Relaxed structures from a DFT study of these cases:
- C on O's site with added H near the interface of amorphous SiO2 on amorphous InGaZnO4
- C on O's site near the interface of amorphous SiO2 on amorphous InGaZnO4

They can include metastable forms and reference structures, such as a clean host or a free molecule. Learned potentials proposed many of the starting structures, and made any amorphous part.

A periodic cell (CGa20HIn20O149Si35Zn20, charge +7), relaxed in HSE06:
246
Lattice="11 0 0 0 11 0 0 0 26.3236" pbc="T T T"
Si 9.299 10.101 0.011
O 7.638 10.007 0.163
O 6.593 1.843 0.392
O 4.399 10.361 0.373
Zn 0.43 5.726 0.475
Ga 6.149 0.088 0.634
O 9.803 0.538 0.6
Zn 8.583 2.072 0.648
O 1.535 7.386 0.567
O 1.794 2.391 0.68
O 4.495 3.679 0.663
O 1.656 10.31 0.654
In 5.335 5.753 0.931
O 9.968 8.96 0.976
O 6.781 7.308 1.112
O 9.55 5.839 1.204
In 0.683 0.911 1.588
Ga 0.781 8.756 1.719
Zn 2.826 3.689 1.819
In 8.726 7.544 1.945
O 0.986 4.75 2.182
O 9.056 2.963 2.281
Zn 4.272 9.726 2.311
O 6.015 10.972 2.45
O 4.279 5.56 2.671
O 2.352 8.691 2.744
Ga 10.537 3.781 2.866
O 3.265 0.222 3.132
O 10.696 7.626 3.088
O 0.386 10.439 3.073
O 6.037 2.995 3.255
Zn 3.365 7.152 3.306
O 0.517 2.215 3.433
O 3.355 3.063 3.569
O 4.855 8.391 3.627
In 4.832 1.402 3.727
Zn 7.819 2.575 3.686
Zn 0.606 6.043 3.712
O 8.049 8.571 3.734
Ga 5.319 4.559 3.826
Zn 7.234 10.384 3.845
O 6.9 5.651 4
Ga 2.046 10.14 3.974
Zn 6.408 7.476 4.145
O 8.445 0.834 4.408
O 10.111 4.741 4.457
In 10.545 0.652 4.645
Ga 2.079 2.356 4.624
O 2.237 6.368 4.723
In 9.846 8.303 4.871
O 5.702 10.818 5.12
O 1.738 0.681 5.327
Zn 4.561 9.137 5.446
O 2.533 9.133 5.488
O 4.719 4.845 5.589
In 8.142 5.218 5.559
O 7.348 3.205 5.779
Ga 2.902 5.049 5.834
O 10.726 9.889 5.77
O 4.477 2.134 5.867
O 1.75 3.645 5.95
Zn 10.794 3.874 6.16
O 0.087 7.088 6.162
O 10.224 1.971 6.269
Ga 1.844 7.615 6.327
O 5.779 7.769 6.271
O 8.521 7.321 6.381
In 8.176 1.343 6.509
Ga 5.046 0.61 6.671
Ga 5.55 3.483 6.698
O 8.149 10.233 6.904
Ga 7.264 8.608 6.99
In 2.002 10.586 7.14
O 9.409 4.927 7.24
O 2.939 6.298 7.249
O 4.182 10.135 7.289
Zn 5.035 6.305 7.474
O 6.633 4.918 7.611
Zn 9.952 9.825 7.553
O 6.362 1.447 7.659
Ga 10.022 6.764 7.655
O 1.708 8.605 8.001
Zn 10.806 1.781 8.178
O 4.287 3.851 8.173
O 2.807 1.182 8.332
Ga 8.095 4.037 8.35
O 8.912 2.352 8.523
Ga 2.699 2.986 8.489
O 0.252 10.931 8.453
O 0.897 3.36 8.607
O 6.628 8.852 8.72
O 9.551 8.297 8.802
O 0.23 6.1 8.909
In 4.69 9.298 9.116
In 2.097 6.978 9.296
O 4.3 7.093 9.429
Ga 6.587 1.191 9.459
Zn 0.962 9.745 9.835
O 6.861 3.032 9.876
Ga 0.153 4.492 9.862
Zn 5.048 3.76 10.048
O 9.094 4.632 9.976
In 8.131 9.088 10.043
O 5.249 0.181 10.083
O 3.034 9.733 10.186
O 8.082 0.404 10.345
In 3.247 0.81 10.402
O 3.222 2.92 10.442
In 8.739 2.491 10.715
O 7.102 7.019 10.659
Ga 8.513 6.022 10.928
O 1.383 5.301 11.049
Ga 5.29 6.776 10.97
O 1.294 8.137 10.975
O 10.695 2.878 11.114
O 1.299 0.226 11.239
O 5.11 5.056 11.562
Zn 2.44 3.969 11.867
O 4.89 8.354 11.93
Ga 0.572 1.609 12.063
O 5.59 2.247 12.11
O 7.969 9.252 12.101
O 9.529 6.529 12.245
In 2.773 9.207 12.211
Zn 7.904 0.21 12.3
In 0.579 6.809 12.398
O 3.746 0.191 12.603
Ga 6.251 9.114 12.829
O 8.447 1.95 12.904
Si 5.096 1.036 13.056
O 1.781 2.503 13.133
O 10.557 8.779 13.238
In 5.131 3.881 13.316
O 2.475 7.378 13.302
O 6.235 10.904 13.287
Zn 8.826 7.874 13.525
O 10.562 0.731 13.577
O 3.212 4.813 13.675
O 0.496 5.311 13.984
O 1.596 10.186 14.029
Si 10.98 10.064 14.089
Si 9.421 1.879 14.198
Si 3.273 6.375 14.262
O 6.941 8.192 14.309
In 2.631 0.952 14.387
O 4.555 1.871 14.351
O 4.867 6.689 14.372
O 9.961 3.367 14.476
Zn 1.699 3.806 14.671
O 8.91 5.945 14.735
Si 10.213 4.935 14.881
O 6.169 4.249 15.091
Si 5.638 7.851 15.22
O 4.611 9.149 15.173
O 10.075 9.932 15.419
O 8.969 1.238 15.586
H 8.446 6.024 15.577
O 2.701 6.413 15.783
O 2.119 2.337 15.916
C 5.534 4.248 16.168
O 4.259 4.488 16.192
O 10.661 5.048 16.395
Si 9.533 0.005 16.526
O 3.196 0.129 16.451
Si 4.394 10.01 16.569
O 5.979 7.444 16.741
O 5.792 10.743 16.789
Si 3.222 5.532 17.045
Si 2.809 1.61 17.22
O 6.135 3.993 17.26
O 10.84 0.28 17.389
O 8.3 10.544 17.432
O 1.968 4.705 17.587
O 4.228 2.206 17.685
O 4.064 8.916 17.693
Si 0.399 5.208 17.815
Si 6.876 0.108 17.937
O 6.847 1.713 18.097
O 4.122 6.285 18.118
Si 5.011 7.645 18.084
Si 5.634 2.732 18.276
O 0.494 6.741 18.305
O 1.822 1.443 18.453
Si 0.373 0.783 18.841
O 10.562 4.265 18.758
O 6.419 10.494 19.325
O 10.228 1.783 19.355
O 5.805 7.969 19.436
O 5.478 3.34 19.708
Si 0.927 7.159 19.827
O 2.425 7.787 19.855
O 0.608 10.655 19.928
Si 10.308 3.258 19.991
Si 5.706 9.408 20.266
O 3.026 4.13 20.411
O 10.916 8.23 20.469
O 4.13 9.68 20.481
O 8.933 3.683 20.706
O 0.945 5.795 20.666
O 0.613 3.257 20.939
Si 4.563 3.981 20.872
Si 3.089 8.609 21.101
Si 1.648 4.454 21.201
O 5.174 5.446 21.156
Si 0.431 9.619 21.152
O 6.397 9.473 21.693
O 1.88 9.367 21.843
O 3.858 7.576 22.085
O 4.64 3.019 22.15
Si 8.57 3.905 22.264
O 10.425 10.119 22.284
Si 4.913 6.405 22.425
O 8.416 5.485 22.63
O 7.225 3.116 22.651
O 5.793 0.827 22.832
O 1.928 4.672 22.755
O 6.308 7.052 22.885
O 8.781 8.153 22.874
Si 6.484 10.388 23.037
Si 5.827 2.413 23.062
O 9.866 3.39 23.065
Si 7.88 6.87 23.225
O 8.059 10.69 23.234
Si 9.279 9.649 23.297
O 4.34 5.459 23.625
Si 2.844 4.961 24.024
O 5.853 9.641 24.317
O 5.483 2.761 24.6
Si 10.375 3.371 24.585
O 0.538 2.257 24.73
O 2.266 6.234 24.846
O 9.776 9.719 24.845
O 2.801 3.594 24.892
O 7.836 6.822 24.87
O 2.771 0.825 25.126
O 2.77 8.993 25.105
O 10.742 4.853 25.173
Si 2.022 2.262 25.377
O 9.009 3.092 25.443
In 6.343 8.222 25.62
Si 2.73 7.495 25.747
In 8.625 5.154 25.86
Si 2.909 10.403 25.915
Si 5.759 3.145 26.124
O 4.301 7.247 26.219
O 6.703 4.484 26.287

A periodic cell (CGa20HIn20O149Si35Zn20, charge +5), relaxed in HSE06:
246
Lattice="11 0 0 0 11 0 0 0 26.3236" pbc="T T T"
Si 9.191 10.105 0.17
O 7.528 10.037 0.258
O 6.538 1.886 0.382
O 4.416 10.326 0.373
Zn 0.382 5.731 0.501
O 4.444 3.706 0.65
O 1.479 7.407 0.568
Ga 6.099 0.158 0.701
O 9.712 0.571 0.655
Zn 8.543 2.157 0.684
O 1.809 2.375 0.7
O 1.648 10.319 0.696
In 5.312 5.763 0.927
O 9.498 5.943 1.1
O 6.706 7.361 1.175
O 9.887 9.035 1.184
In 0.635 0.904 1.613
Ga 0.76 8.737 1.817
Zn 2.749 3.652 1.893
In 8.655 7.528 2.017
O 8.93 3.202 2.242
O 0.945 4.755 2.196
Zn 4.317 9.683 2.361
O 6.021 0.004 2.507
O 4.364 5.599 2.724
O 2.402 8.662 2.764
Ga 10.519 3.746 2.904
O 3.33 0.197 3.146
O 10.714 7.573 3.139
O 0.429 10.38 3.133
O 6.02 3.05 3.21
O 0.344 2.134 3.303
Zn 3.436 7.158 3.381
O 3.28 3.054 3.626
In 4.858 1.441 3.692
Zn 7.822 2.66 3.688
Zn 0.638 5.999 3.787
O 4.902 8.427 3.757
O 8.074 8.636 3.792
Ga 5.464 4.65 3.853
Zn 7.259 10.446 3.916
Ga 2.095 10.155 3.973
O 7.025 5.733 4.075
Zn 6.476 7.54 4.318
O 8.478 0.905 4.402
O 10.188 4.7 4.543
In 10.607 0.728 4.691
O 2.296 6.335 4.765
In 9.894 8.348 4.895
Ga 2.532 2.368 5.105
O 5.731 10.995 5.197
O 1.76 0.741 5.381
O 2.592 9.217 5.513
Zn 4.66 9.246 5.544
O 4.81 4.862 5.593
O 7.325 3.276 5.659
In 8.186 5.247 5.717
O 10.708 9.951 5.822
O 4.314 2.166 5.855
Ga 3.029 5.132 5.975
O 0.177 7.109 6.143
Zn 10.85 3.852 6.226
O 10.245 2.005 6.347
O 1.893 3.695 6.298
Ga 1.905 7.692 6.295
O 8.616 7.356 6.42
O 5.923 7.881 6.365
In 8.125 1.437 6.46
Ga 4.972 0.715 6.784
Ga 5.608 3.524 6.753
O 8.117 10.355 7.016
O 3.101 6.512 7.223
Ga 7.42 8.644 7.161
In 1.999 10.647 7.185
O 9.502 4.943 7.384
O 4.289 10.139 7.369
Zn 5.2 6.431 7.538
O 6.23 1.771 7.612
O 6.722 4.954 7.629
Zn 9.934 9.918 7.621
Ga 10.205 6.758 7.688
O 4.178 4.003 8.049
O 1.691 8.713 8.002
O 2.923 1.242 8.244
Zn 10.565 1.789 8.351
O 8.625 2.263 8.428
Ga 2.601 3.038 8.427
O 0.262 10.997 8.498
Ga 8.135 4.098 8.618
O 9.751 8.269 8.742
O 0.574 6.092 8.838
O 0.788 3.236 8.877
O 6.929 8.758 8.948
In 2.326 7.159 9.22
In 5.037 9.494 9.222
O 4.461 7.256 9.341
Ga 6.961 1.458 9.416
Zn 5.031 3.878 9.842
Zn 1.076 9.765 9.823
O 5.49 0.447 9.925
Ga 0.125 4.632 9.881
O 6.859 3.303 9.954
O 9.219 4.701 10.096
O 3.276 9.807 10.225
O 3.298 2.958 10.315
In 8.47 8.33 10.323
In 3.412 0.886 10.382
O 8.187 0.936 10.749
O 7.113 6.759 10.804
Ga 5.301 6.834 10.926
O 1.53 8.149 10.992
O 1.364 0.178 11.148
O 1.194 5.1 11.337
O 4.784 5.15 11.361
Ga 8.399 5.674 11.502
In 8.271 2.789 11.639
O 10.381 2.821 11.614
Zn 2.876 4.117 11.809
O 9.601 6.996 11.773
O 4.962 8.386 11.941
Ga 0.483 1.441 11.966
O 8.049 9.228 12.135
In 2.932 9.23 12.286
In 0.625 6.992 12.441
Zn 8.101 0.12 12.468
O 5.635 2.388 12.507
O 3.793 0.379 12.567
O 7.622 4.479 12.594
O 1.778 2.474 12.855
Zn 0.47 3.935 12.897
Ga 6.355 9.077 12.855
Si 5.171 1.024 13.183
In 5.624 4.356 13.203
O 6.266 10.858 13.267
O 2.637 7.217 13.385
O 10.609 8.819 13.406
O 8.373 1.712 13.588
O 3.521 4.609 13.614
O 10.702 0.749 13.733
Zn 8.934 7.786 13.743
O 0.411 5.548 13.914
O 1.715 10.207 13.958
Si 0.106 10.102 14.23
In 2.484 1.191 14.316
Si 3.424 6.104 14.272
O 5.089 6.441 14.272
O 6.953 8.218 14.368
Si 9.651 1.92 14.54
O 10.073 3.497 14.503
O 8.917 6.06 14.553
O 4.639 1.407 14.719
Si 10.175 5.176 14.917
Si 5.684 7.669 15.209
O 4.458 8.789 15.151
C 6.703 4.149 15.358
H 4.992 0.842 15.459
O 10.274 10.025 15.617
O 3.11 5.982 15.845
O 9.612 1.453 16.061
O 1.821 1.901 16.053
O 7.357 4.154 16.258
O 10.713 5.303 16.387
Si 4.095 9.671 16.509
O 2.777 10.589 16.516
O 5.357 10.69 16.528
O 6.029 7.272 16.721
Si 9.453 10.952 16.699
O 7.858 10.762 16.802
O 4.369 3.851 16.993
Si 3.395 5.151 17.229
Si 2.37 1.031 17.285
Si 6.508 0.252 17.546
O 6.242 1.861 17.512
O 4.07 8.648 17.715
O 1.936 4.759 17.782
Si 0.399 5.319 17.826
O 3.721 1.546 17.99
Si 4.885 2.653 17.996
Si 5.102 7.447 18.085
O 10.079 10.659 18.125
O 4.253 6.094 18.242
O 1.31 0.887 18.45
O 0.431 6.846 18.367
O 10.449 4.388 18.704
O 6.342 10.599 18.996
Si 10.895 0.607 19.156
O 9.967 1.906 19.329
O 5.956 7.988 19.344
O 5.197 3.246 19.442
O 2.435 7.85 19.796
Si 10.198 3.383 19.924
Si 0.939 7.235 19.852
Si 5.81 9.482 20.052
O 4.239 9.686 20.362
O 2.957 4.097 20.494
O 0.003 8.328 20.577
O 0.175 10.932 20.56
O 8.896 3.871 20.747
O 0.966 5.875 20.706
O 0.519 3.321 20.849
Si 4.525 3.88 20.759
O 5.193 5.326 21.042
Si 3.186 8.645 20.993
Si 1.569 4.477 21.209
Si 0.498 9.624 21.425
O 6.572 9.628 21.447
O 2.065 9.476 21.793
O 3.91 7.544 21.935
O 4.722 2.908 22.024
Si 8.597 3.89 22.325
Si 4.907 6.327 22.273
O 7.264 3.074 22.672
O 6.319 6.956 22.691
O 1.782 4.641 22.79
O 10.73 9.777 22.811
O 5.902 0.787 22.889
O 8.451 5.404 22.918
O 8.761 8.067 22.932
Si 6.625 10.349 22.911
Si 5.857 2.378 23.037
O 9.905 3.305 23.061
O 8.209 10.631 23.151
Si 7.802 6.832 23.273
O 4.263 5.426 23.48
Si 9.311 9.504 23.461
Si 2.788 4.958 23.985
O 5.99 9.474 24.104
O 5.442 2.784 24.555
Si 10.372 3.343 24.598
O 0.525 2.225 24.79
O 2.27 6.24 24.841
O 2.779 3.593 24.87
O 7.637 6.837 24.904
O 2.747 9.006 25.127
O 9.585 9.55 25.052
O 2.785 0.827 25.157
O 10.735 4.828 25.184
Si 2.024 2.265 25.403
O 8.977 3.094 25.425
In 6.267 8.3 25.683
In 8.588 5.175 25.785
Si 2.689 7.503 25.762
Si 2.89 10.406 25.951
Si 5.7 3.177 26.087
O 6.661 4.503 26.249
O 4.258 7.266 26.244

A periodic cell (CGa20HIn20O149Si35Zn20, charge +5), relaxed in HSE06:
246
Lattice="11 0 0 0 11 0 0 0 26.3236" pbc="T T T"
Si 9.184 10.094 0.176
O 7.524 10.02 0.285
O 6.54 1.874 0.373
O 4.408 10.332 0.381
Zn 0.399 5.729 0.491
O 4.449 3.693 0.648
O 1.497 7.402 0.566
Ga 6.095 0.148 0.7
O 9.708 0.562 0.651
Zn 8.54 2.147 0.677
O 1.812 2.367 0.699
O 1.642 10.315 0.691
In 5.314 5.749 0.917
O 9.518 5.929 1.117
O 6.734 7.33 1.154
O 9.896 9.029 1.185
In 0.629 0.902 1.608
Ga 0.77 8.737 1.807
Zn 2.751 3.641 1.892
In 8.668 7.518 2.022
O 8.929 3.206 2.228
O 0.957 4.755 2.191
Zn 4.314 9.692 2.36
O 6.022 0.012 2.51
O 4.378 5.609 2.723
O 2.408 8.669 2.761
Ga 10.519 3.755 2.887
O 10.725 7.577 3.137
O 0.43 10.386 3.136
O 3.335 0.206 3.152
O 6.027 3.059 3.212
O 0.337 2.14 3.29
Zn 3.442 7.164 3.377
O 3.286 3.062 3.631
In 4.865 1.449 3.694
Zn 7.83 2.668 3.683
Zn 0.648 6.002 3.778
O 4.907 8.438 3.755
O 8.081 8.641 3.791
Ga 5.474 4.66 3.854
Zn 7.266 10.456 3.911
Ga 2.096 10.163 3.97
O 7.036 5.745 4.077
Zn 6.478 7.55 4.317
O 8.485 0.914 4.402
O 10.194 4.707 4.531
In 10.614 0.744 4.694
O 2.301 6.343 4.764
In 9.905 8.366 4.886
Ga 2.547 2.381 5.117
O 5.745 0.008 5.203
O 1.76 0.76 5.385
O 2.593 9.228 5.507
Zn 4.66 9.262 5.538
O 4.82 4.872 5.595
O 7.339 3.29 5.654
In 8.198 5.257 5.716
O 10.705 9.967 5.825
O 4.324 2.177 5.862
Ga 3.041 5.152 5.98
O 0.175 7.125 6.134
Zn 10.861 3.866 6.212
O 1.907 3.711 6.311
Ga 1.905 7.705 6.29
O 10.248 2.024 6.352
O 8.625 7.377 6.435
O 5.923 7.89 6.364
In 8.13 1.45 6.458
Ga 4.99 0.73 6.794
Ga 5.619 3.538 6.756
O 8.12 10.371 7.018
Ga 7.415 8.666 7.149
O 3.113 6.539 7.221
In 2.005 10.664 7.186
O 9.519 4.956 7.377
O 4.284 10.156 7.357
O 6.242 1.803 7.614
O 6.738 4.962 7.63
Zn 5.208 6.441 7.552
Zn 9.934 9.929 7.626
Ga 10.198 6.79 7.68
O 1.671 8.732 7.984
O 4.193 4.024 8.058
O 2.916 1.263 8.247
Zn 10.572 1.807 8.358
O 8.627 2.26 8.442
Ga 2.611 3.059 8.425
O 0.259 0.015 8.493
Ga 8.149 4.098 8.612
O 0.595 6.14 8.811
O 9.747 8.286 8.781
O 0.795 3.255 8.888
O 6.915 8.789 8.933
In 2.339 7.217 9.223
In 5.023 9.507 9.215
Ga 6.982 1.472 9.432
O 4.462 7.256 9.364
Ga 0.134 4.686 9.826
Zn 1.049 9.788 9.825
O 5.489 0.463 9.869
Zn 5.043 3.896 9.852
O 6.89 3.341 9.982
O 9.244 4.752 10.053
O 3.241 9.813 10.177
O 3.307 2.977 10.318
In 8.419 8.374 10.322
In 3.418 0.897 10.376
O 7.095 6.76 10.739
O 8.157 0.928 10.801
Ga 5.282 6.835 10.966
O 1.511 8.17 11.005
O 1.335 0.181 11.162
O 1.145 5.114 11.332
O 4.801 5.138 11.395
Ga 8.366 5.662 11.409
O 10.255 2.769 11.693
In 8.119 2.761 11.774
Zn 2.808 4.089 11.806
O 9.54 6.974 11.883
Ga 0.42 1.409 12.009
O 4.934 8.4 11.951
O 7.994 9.233 12.159
In 2.907 9.318 12.275
O 5.844 2.344 12.411
Zn 8.052 0.132 12.534
O 3.865 0.368 12.461
In 0.63 7.003 12.46
O 7.627 4.591 12.699
Zn 0.379 3.929 12.814
O 1.707 2.478 12.853
Ga 6.277 9.123 12.915
Si 5.162 1.084 13.213
In 5.518 4.24 13.238
O 2.6 7.197 13.401
O 6.245 10.879 13.366
O 10.631 8.792 13.471
O 3.443 4.589 13.6
Zn 8.881 7.885 13.621
O 8.348 1.71 13.7
O 10.657 0.701 13.767
O 0.349 5.507 13.903
O 1.735 10.257 13.94
H 8.325 5.353 13.953
Si 3.392 6.082 14.272
O 5.067 6.377 14.262
O 6.963 8.114 14.322
Si 0.148 10.092 14.281
In 2.55 1.309 14.371
O 4.543 1.71 14.546
Si 9.655 1.851 14.62
O 10.098 3.433 14.61
O 8.867 5.878 14.6
Si 10.248 5.05 14.985
O 4.485 8.752 15.084
Si 5.675 7.61 15.188
C 6.565 3.999 15.378
O 10.343 9.991 15.681
O 3.091 5.943 15.845
O 9.653 1.402 16.14
O 1.718 1.837 16.113
O 7.261 4.024 16.247
O 10.699 5.418 16.424
Si 4.12 9.64 16.46
O 2.808 10.566 16.458
O 5.421 10.54 16.564
O 6.02 7.219 16.698
O 7.891 10.715 16.809
Si 9.482 10.893 16.761
O 4.341 3.808 16.984
Si 3.39 5.117 17.233
Si 2.365 0.953 17.288
Si 6.516 0.205 17.526
O 6.231 1.812 17.503
O 3.999 8.56 17.626
O 1.919 4.759 17.791
Si 0.403 5.348 17.872
O 3.698 1.507 17.996
Si 4.872 2.596 17.974
Si 5.073 7.426 18.053
O 4.258 6.051 18.241
O 10.07 10.58 18.201
O 0.429 6.869 18.408
O 1.356 0.703 18.486
O 10.435 4.393 18.699
O 6.399 10.61 19.018
Si 10.924 0.544 19.187
O 10.046 1.886 19.272
O 5.933 7.996 19.295
O 5.185 3.224 19.413
O 2.451 7.851 19.812
Si 10.219 3.352 19.903
Si 0.955 7.247 19.889
Si 5.825 9.483 20.029
O 4.252 9.697 20.333
O 2.97 4.099 20.499
O 0.029 8.336 20.625
O 0.152 10.944 20.639
O 8.9 3.788 20.725
Si 4.541 3.867 20.738
O 0.976 5.871 20.716
O 0.534 3.317 20.835
O 5.213 5.313 21.029
Si 3.215 8.658 20.992
Si 1.58 4.47 21.211
O 6.566 9.586 21.444
Si 0.528 9.631 21.475
O 2.104 9.493 21.805
O 3.944 7.551 21.925
O 4.743 2.894 22.005
Si 8.61 3.868 22.303
Si 4.923 6.316 22.257
O 7.276 3.071 22.688
O 6.332 6.937 22.7
O 1.778 4.623 22.796
O 8.478 5.401 22.834
O 5.927 0.772 22.872
O 8.778 8.055 22.916
O 10.777 9.745 22.876
Si 6.649 10.333 22.891
Si 5.868 2.363 23.026
O 9.917 3.3 23.056
O 8.24 10.617 23.105
Si 7.829 6.808 23.245
O 4.264 5.417 23.46
Si 9.325 9.486 23.459
Si 2.795 4.951 23.979
O 6.033 9.477 24.111
O 5.438 2.761 24.545
Si 10.378 3.341 24.592
O 0.531 2.223 24.788
O 2.282 6.236 24.837
O 2.787 3.591 24.873
O 7.678 6.801 24.88
O 2.756 9.002 25.126
O 9.544 9.526 25.058
O 2.785 0.822 25.153
O 10.739 4.825 25.183
Si 2.03 2.262 25.4
O 8.986 3.087 25.423
In 6.313 8.272 25.662
In 8.598 5.159 25.809
Si 2.706 7.497 25.756
Si 2.89 10.403 25.949
Si 5.7 3.163 26.075
O 6.661 4.489 26.234
O 4.276 7.259 26.234

A periodic cell (CGa20HIn20O149Si35Zn20, charge +3), relaxed in HSE06:
246
Lattice="11 0 0 0 11 0 0 0 26.3236" pbc="T T T"
Si 9.262 10.106 0.071
O 7.568 9.99 0.204
O 4.608 10.329 0.292
O 6.702 1.927 0.45
O 9.726 0.554 0.457
O 1.572 7.487 0.537
Zn 8.831 2.165 0.582
O 4.63 3.766 0.599
Zn 0.445 5.826 0.556
Ga 6.236 0.189 0.733
O 2.071 2.533 0.749
O 1.934 10.423 0.817
In 5.415 5.811 0.888
O 9.55 6.022 1.059
O 6.745 7.414 1.1
O 9.993 9.052 1.103
Ga 0.886 8.844 1.837
Zn 3.014 3.929 1.917
In 8.691 7.614 1.948
In 1.783 1.058 2.178
O 9.151 3.198 2.196
O 1.07 4.813 2.235
Zn 4.492 9.564 2.517
O 6.038 10.948 2.523
O 4.35 5.519 2.678
O 2.577 8.574 2.842
Ga 10.716 3.709 2.932
O 10.877 7.606 3.117
O 0.649 10.404 3.16
O 3.413 0.059 3.289
O 6.065 3.009 3.271
Zn 7.884 2.532 3.42
O 3.207 2.66 3.393
O 0.582 2.192 3.561
Zn 3.628 7.121 3.646
O 8.165 8.653 3.72
Ga 5.568 4.67 3.829
Zn 0.797 6.046 3.838
In 4.966 1.363 3.908
Zn 7.349 10.412 3.895
O 7.046 5.772 3.997
O 5.07 8.408 4.079
Ga 2.176 9.953 4.149
O 8.542 0.927 4.299
O 10.304 4.669 4.547
In 10.613 0.695 4.722
Zn 6.75 7.576 4.721
O 2.396 6.294 4.932
In 9.953 8.275 4.859
Ga 2.42 2.342 5.024
O 6.058 0.105 5.273
O 1.765 0.663 5.436
O 4.796 4.814 5.511
In 8.395 5.11 5.455
O 2.68 9.137 5.704
O 4.201 2.12 5.832
O 7.277 3.339 5.761
Zn 4.946 9.487 5.798
O 10.722 9.897 5.8
O 8.64 7.112 6.048
O 1.804 3.679 6.182
Ga 3.095 5.045 6.216
O 0.215 7.114 6.216
Zn 10.82 3.756 6.317
In 7.846 1.368 6.386
O 10.05 1.97 6.355
Ga 1.941 7.632 6.465
Ga 5.614 3.627 6.743
O 6.157 8.074 6.7
O 8.206 10.472 7.148
In 1.968 10.594 7.249
Ga 4.463 1.116 7.383
O 9.37 4.893 7.438
O 3.134 6.499 7.403
O 4.263 10.307 7.509
Ga 9.999 6.75 7.586
Zn 10.026 9.954 7.623
O 6.045 1.948 7.727
Ga 7.485 8.877 7.7
Zn 5.267 6.699 7.777
O 3.894 4.007 7.873
O 6.403 4.98 7.885
O 1.648 8.709 8.208
O 2.818 1.331 8.28
Zn 10.318 1.759 8.336
O 0.316 0.1 8.468
O 8.409 2.273 8.534
Ga 2.389 3.092 8.493
O 9.166 8.247 8.457
O 0.563 3.317 8.745
Ga 7.941 4.129 8.671
O 0.369 6.247 8.881
O 4.426 7.795 9.273
In 2.332 7.054 9.377
O 6.854 9.326 9.391
Ga 6.79 1.568 9.571
In 4.787 9.805 9.56
Zn 4.896 4.228 9.672
Ga 10.853 4.717 9.723
O 5.107 0.794 9.966
Zn 0.992 9.694 9.957
O 6.641 3.433 10.086
O 9.012 4.781 10.143
O 3.158 3.164 10.277
O 6.639 6.423 10.49
O 3.776 5.741 10.616
In 8.54 9.121 10.586
O 2.877 10.15 10.704
O 10.281 10.22 10.745
In 3.163 1.19 10.857
Ga 5.048 7.07 10.89
O 7.772 0.916 11.042
O 1.488 7.974 11.138
O 0.791 4.931 11.335
Ga 8.125 5.944 11.307
O 9.838 2.521 11.518
Zn 2.683 4.48 11.583
O 9.278 7.29 11.64
Ga 10.496 0.788 11.688
O 1.26 1.33 11.889
In 7.826 2.901 11.85
O 4.777 8.534 11.96
In 0.298 6.82 12.414
O 7.575 9.324 12.448
Zn 0.021 3.593 12.583
In 2.76 8.95 12.623
O 5.988 2.753 12.764
Zn 7.917 0.231 12.938
O 3.681 1.347 12.938
O 7.712 5.006 12.917
Ga 5.804 9.318 13.33
O 9.908 10.93 13.328
O 6.008 0.173 13.449
Si 5.178 1.575 13.537
O 3.01 4.45 13.543
O 2.295 6.965 13.497
Zn 8.536 8.01 13.569
O 10.739 5.223 13.698
O 10.448 8.26 13.739
O 1.327 10.096 13.828
In 1.815 1.182 13.974
H 3.503 3.729 13.969
O 8.319 2.031 14.113
O 0.055 2.377 14.089
O 4.799 6.3 14.088
Si 10.752 9.784 14.157
C 7.446 5.38 14.265
Si 3.232 5.95 14.302
O 4.097 9.428 14.341
O 6.708 8.083 14.439
O 8.572 6.038 14.827
Si 6.174 6.625 14.893
O 5.071 2.228 15.005
Si 9.712 2.28 14.965
In 6.753 3.371 14.989
Si 9.985 5.199 15.114
O 9.423 3.763 15.571
O 10.217 9.841 15.683
O 2.204 1.857 15.816
O 2.998 5.709 15.843
Si 4.106 9.7 15.967
O 9.924 1.33 16.222
O 10.89 5.78 16.273
O 5.41 10.587 16.288
O 6.112 6.548 16.512
O 2.777 10.432 16.493
O 7.896 10.817 16.642
O 4.263 8.307 16.744
Si 9.504 10.854 16.727
Si 2.482 0.933 17.091
O 4.302 3.825 17.158
Si 6.48 0.245 17.291
Si 3.321 5.105 17.317
O 6.272 1.888 17.352
Si 5.164 7.317 17.644
Si 0.34 5.46 17.797
O 1.843 4.83 17.898
O 3.769 1.396 17.966
Si 4.883 2.545 17.983
O 1.262 0.905 18.129
O 4.161 6.176 18.191
O 10.03 10.575 18.21
O 10.34 4.428 18.515
O 0.281 6.922 18.459
O 5.944 8.094 18.841
O 6.361 10.686 18.791
Si 10.979 0.606 19.044
O 10.07 1.92 19.271
O 5.259 3.039 19.463
O 2.409 7.963 19.617
Si 5.829 9.495 19.742
Si 10.251 3.428 19.79
Si 0.951 7.313 19.86
O 4.259 9.692 20.061
O 0.429 10.991 20.449
O 3.078 4.081 20.492
O 0.053 8.393 20.637
O 0.608 3.445 20.659
Si 4.645 3.807 20.736
O 9.002 3.891 20.711
O 1.141 5.971 20.718
Si 3.262 8.669 20.797
O 5.336 5.26 20.915
Si 1.679 4.524 21.154
O 6.554 9.59 21.18
Si 0.636 9.708 21.393
O 4.058 7.538 21.641
O 2.209 9.474 21.725
O 4.865 2.928 22.064
Si 5.023 6.327 22.087
Si 8.743 3.869 22.302
O 6.451 6.934 22.487
O 7.451 2.975 22.631
Si 6.682 10.269 22.678
O 6.005 0.738 22.767
O 1.855 4.622 22.752
O 8.922 8 22.805
O 10.831 9.88 22.762
O 8.519 5.364 22.924
O 8.275 10.532 22.884
Si 6.022 2.323 23.012
O 10.1 3.366 23.02
Si 7.886 6.831 23.181
O 4.325 5.505 23.322
Si 9.394 9.472 23.337
Si 2.882 5.024 23.916
O 6.083 9.358 23.859
O 5.665 2.717 24.552
Si 10.532 3.449 24.577
O 2.371 6.333 24.744
O 0.691 2.355 24.837
O 2.938 3.686 24.846
O 7.663 6.889 24.8
O 9.546 9.479 24.939
O 2.823 9.089 25.115
O 2.928 0.912 25.196
O 10.867 4.941 25.168
O 9.106 3.204 25.348
Si 2.187 2.366 25.451
In 6.305 8.389 25.6
In 8.699 5.275 25.701
Si 2.767 7.567 25.719
Si 3.062 10.468 25.958
Si 5.899 3.195 26.076
O 6.814 4.552 26.21
O 4.334 7.298 26.185
